Ag5Zn in R32 was studied in r²SCAN, where its ratio of absorption cross-section to particle volume for a small sphere suspended in water at wavelengths of 400 to 700 nm equals 21 μm²/μm³ and its ratio of absorption cross-section to particle volume for a small sphere suspended in water at wavelengths of 700 to 1350 nm equals 1.4 μm²/μm³.

Within r²SCAN, Co3Rh2 in C2/m is found to have a ratio of absorption cross-section to particle volume for a small sphere suspended in water at wavelengths of 400 to 700 nm of 11 μm²/μm³ and a ratio of absorption cross-section to particle volume for a small sphere suspended in water at wavelengths of 700 to 1350 nm of 3.5 μm²/μm³.